{"formula": "Cu", "sg": "Fm-3m", "case": "pair of substitutional zirconium (replacing copper) and interstitial nitrogen atoms, separated by 4.11 Å, 1 host atom adjacent to both, 6 Cu around N, 108-site supercell", "xc": "r2SCAN", "relaxation volume change ΔV_rel on pairing [Å³]": 0.4, "largest shift in position of any host atom [Å]": 0.18, "partial charge on zirconium from Bader analysis [e]": 1.51, "shortest Zr-Cu interatomic distance [Å]": 2.60, "offset Δr(Zr) from the lattice site [Å]": 0.03, "partial charge on nitrogen from Bader analysis [e]": -1.21}